Q: What does r2SCAN+rVV10 give for a monoclinic HfO2(001) surface, aminated to give 3.8 bridging NH2 and 3.8 bridging OH per nm², onto which 5.7 HCl per nm² have been adsorbed (surface area of 1.05 nm² per cell) (remark: a rebuilt layer, which a real surface needn't reach; the starting surface has a lower form)?
A: The mean net atomic charge (Bader) of added H with 1 N neighbors is 0.43 e and the average H-N distance for added H with 1 bonded N neighbors is 1.031 Å.